DFT results

Formula & Symmetry & System & Theory & Remark & Result \\
\hline
Fe$_{3}$Co$_{5}$Pt & No. 44 & - & PET-OMat-S (machine-learned potential) & - & Debye temperature from elastic constants 372.6 K \\
Mg$_{2}$TaPt$_{3}$ & No. 123 & - & DFT (LDA) & doubtful: it includes the strain energy of another functional's geometry & formation energy -0.8 eV/atom \\
Ta$_{3}$Mo & No. 225 & (110) surface, 4.6 Å thick & DFT-HSE06 & - & calculated bandgap 0.0 eV \\
Ta$_{2}$WMo$_{8}$ & No. 12 & - & DFT-PBEsol & - & frequency of the lowest Γ-point optical mode (negative values denote imaginary frequencies) 102.3 cm⁻¹ \\
GaAlNAs & No. 17 & (110) surface, 7.1 Å thick & HSEsol & - & calculated lowest direct band-gap energy E$_{dir}$ 1.702 eV \\
MgGeN2 & I-42d & (110) surface, 6.6 Å film & PET-OMAD-S (machine-learned potential) & - & γ$_{surf}$ 1.8 J m⁻² \\
Mg2Al2Se5 & P-3m1 & Sn substituting for Al, 1 in 8 & sX-LDA & doubtful & M$_{tot}$ per cell 0.500 μB; largest atomic spin magnetic moment 0.122 μB \\
SrCa2O3 & P-3m1 & (10-10) surface, 12.0 Å film & sX-LDA & - & ionization potential (IP) 3.6 eV \\
TaW$_{2}$Mo$_{4}$ & No. 107 & - & EAM (force field) & - & frequency of the lowest Γ-point optical mode (negative values denote imaginary frequencies) 77.26 cm⁻¹ \\
Ti$_{2}$SnN & No. 194 & neutral N-site vacancy (V$_{N}$), 32-atom host supercell, chemical potentials taken from the elemental phases & DFT-r2SCAN & - & formation enthalpy 4.1 eV \\
In$_{5}$Al$_{2}$Sb$_{7}$ & No. 8 & B atom occupying an Al lattice site (B$_{Al}$) (site 1 of 2), sublattice concentration 1/6 & r²SCAN+D3(BJ) & - & substitution energy E$_{sub}$ 2.5 eV \\
Ta$_{3}$MoS$_{7}$Se & No. 160 & neutral S-site vacancy (V$_{S}$) (site 4 of 7), calculated in a cell of 36 atoms & HSEsol & - & DOS near E$_{F}$ (about ±0.4 eV) 0.358 states/eV per atom \\
In$_{2}$CdGeSe$_{4}$ & No. 121 & - & DFT-HSE06 & - & calculated bandgap 0.5 eV \\
Rh$_{7}$Pt$_{2}$ & No. 162 & (0001) surface, 13.2 Å thick & DFT-r2SCAN & - & γ$_{surf}$ 2.4 J m⁻² \\
CaP & No. 189 & Te atom occupying a P lattice site (Te$_{P}$) (site 1 of 2), sublattice concentration 1/18 & DFT-HSE06 & - & calculated maximum gap around the Fermi energy 0.432 eV; calculated E$_{gap}$ (HOMO-LUMO) 0.000 eV \\
PtNi$_{8}$ & No. 139 & (100) surface, 7.5 Å thick & PET-OMat-S (machine-learned potential) & - & γ$_{surf}$ 2.3 J m⁻² \\